First-principles data

HSE06 hybrid DFT gives MgBe2Al2N4 [P-3m1, No. 164] a calculated lowest direct bandgap of 4.08 eV. r2SCAN meta-GGA gives YNi3B2 [P6/mmm, No. 191] an incompressibility of 201 GPa. r2SCAN meta-GGA predicts that Ba2MoO4 [I4/mmm] has an enthalpy of formation of -2.7 eV per atom. r2SCAN+rVV10 gives Li6Cd2ZnSi3Se12 [Pmn2_1, No. 31] an incompressibility of 40 GPa.